First-principles data

Compound & Symmetry & Case & measured & Functional & Remark & Result \\
\hline
trigonal Si$_3$GeSn$_2$ & P3m1 & - & - & SevenNet-0 (machine-learned potential) & without LO-TO splitting & highest phonon wavenumber at q = 0 (without LO–TO splitting) 399 cm⁻¹ \\
tetragonal SnS$_2$ (stannic sulfide) & I$\bar{4}$2d & - & SnS2 (CdI2 type (C6), P-3m1): smallest direct gap = 2.88 eV (direct transition, optical absorption) & PBE & - & calculated E$_g$^dir 1.896 eV \\
monoclinic YTaO$_4$ (yttrium orthotantalate) & P2$_1$ & (100) surface plane, 5.1 Å thick film & - & PBE & doubtful: it includes the strain energy of another functional's geometry & surface energy σ 1.0 J m⁻² \\
monoclinic MoZrSe$_2$Te$_2$ & Pm & $\mathrm{V_{Mo}}^{0}$ defect, periodic cell with 24 atoms & - & rev-vdW-DF2 & - & electronic DOS in a window of about ±0.4 eV centered on the Fermi energy 0.625 states/eV per atom \\
rock-salt InN & Fm-3m & (001) surface, 4.7 Å film & - & RPBE & doubtful & electronic DOS in a window of about ±0.2 eV centered on the Fermi energy 0.133 states/eV per atom \\
trigonal GaIn$_3$Se$_3$S & P3m1 & $\mathrm{P_{S}}$ defect, 1 in every 4 substituted & - & SevenNet-l3i5+D3(BJ) (machine-learned potential) & - & ΔE$_{sub}$ 1.8 eV \\
Ag4GeCS6 & Cm & (010) surface, 5.9 Å film & - & r²SCAN & - & ionisation energy 5.6 eV \\
WMoSe3Te & P3m1 & Bi substituting for Mo, 1 in 4 & - & optB88-vdW & - & calculated E$_{gap}$ (HOMO-LUMO) 0.000 eV \\